Calculated properties

Formula	Symmetry	Case	Theory	Remark	Result
Hf2ZrNb2N5	I4mm	-	PET-MAD-S 1.6 (machine-learned potential)	-	E_f -1.64 eV/atom
TaTiRu₂	P4/mmm	+3% (100) biaxial strain	PBE	-	mean density of states in a window of roughly ±0.2 eV centred on E_F 0.839 states/eV per atom
TaNbAl10	P312	+1.5% biaxial strain in the (0001) plane	PBE	doubtful	mean density of states in a window of roughly ±0.4 eV centred on E_F 0.473 states/eV per atom
Hf2GeSiTe2	P-4m2	+3% biaxial strain in the (001) plane, other dimensions held	optB88-vdW	doubtful	mean density of states in a window of roughly ±0.2 eV centred on E_F 0.103 states/eV per atom